## Bi2V3S6 (space group P63/mcm)
r2SCAN results
cell volume per atom: 21.1 Å³/atom

## RbLiSnCl$_{4}$ (space group P2$_{1}$/m)
r²SCAN+rVV10 results
conduction-band density-of-states effective mass: 3.6 m_0
conduction band effective density of states N$_{c}$ at 300 K: 1.7e+20 cm⁻³
energy of the next conduction band above the lowest one: 0.10 eV
effective hole mass: 2.9 m_0
m$_{dh}$*: 5.2 m_0
effective valence band density of states (300 K): 3e+20 cm⁻³

## Sm$_{2}$Ti$_{2}$O$_{5}$S$_{2}$ (space group I4/mmm)
r²SCAN shifted to the HSE06 gap results
remark: 4f levels left out
calculated energy difference ΔE (absorption onset minus band gap): 0.83 eV
threshold energy for direct absorption of 10 per micrometer: 3.71 eV
α$_{dir}$(589 nm): 0.024 per μm
ideal solar cell efficiency for a 0.5 μm thick absorber with direct absorption only: 5.4 %

## Zr$_{2}$CP (space group R-3m)
r2SCAN results
mean interband ε″ (800–2500 nm): 7.6